Simulation summary

Measurements on unstrained SrCl2 (Fm-3m) find a static permittivity of 9.19 (298 K). According to PBEsol, cubic strontium chloride (-1% biaxial strain in the (001) plane) has a total (electronic + ionic) dielectric constant of 7.5. According to GFN1-xTB (tight binding), In3PAs2 (I-4m2) has a G_VRH of 16.87 GPa, a VRH Young's modulus of 46.08 GPa, an elastic constant C11 of 84.44 GPa, an elastic constant C12 of 37.60 GPa, an elastic constant C13 of 49.69 GPa and an elastic constant C33 of 72.81 GPa. According to PBE0@PBE, GaB3N2As2 (Pmm2) has a calculated direct band gap of 2.623 eV. According to LDA, GeS (germanium monosulfide) (R3m) has an elastic constant C33 of 72.71 GPa, an elastic constant C44 of 63.35 GPa, a νH of 0.212, a polycrystalline longitudinal sound velocity of 5.117 km s⁻¹, an aggregate shear-wave velocity VS of 3.094 km s⁻¹ and a Debye temperature from elastic constants of 380.7 K. According to CHGNet 0.3.0 (machine-learned potential), cubic perovskite potassium niobate (+0.75% biaxial strain in the (001) plane) has a strain energy of 1.781 meV atom⁻¹ and a mean in-plane normal stress in the tension-positive convention of 2.740 GPa. According to MS2, TiGeO4 (P-4m2) (on the lattice of HfGeO4) has a calculated direct band gap of 1.549 eV. According to MACE-MPA-0+D3(BJ) (machine-learned potential), Zn2Mg5O7 (C2/m) has a volume of 9.5 A^3/atom. At the HSE06@PBE level, Sn2GeSi3N8 (Pm) (+2.25% biaxial strain in the (001) plane, other dimensions held) shows a calculated direct band gap of 3.134 eV. According to PET-OMAD-S (machine-learned potential), Ga2Al4AsPSb4 (P3m1) (-1.6% biaxial strain in the (0001) plane) has a strain energy of 5.172 meV atom⁻¹ and a mean in-plane normal stress in the tension-positive convention of -1.990 GPa. At the LAK level, NiCuCl4 (Cmmm) (on the lattice of CuFeCl4) shows a net magnetization of 0.33 μB per atom. According to SevenNet-l3i5 (machine-learned potential), BiPd (Cmc21) (+1.6% biaxial strain in the (100) plane) has a strain energy of 1.720 meV atom⁻¹ and a mean in-plane normal stress in the tension-positive convention of 0.783 GPa. According to HSE06, MnCrSe2 (P4/mmm) has a calculated bandgap energy of 0.00 eV.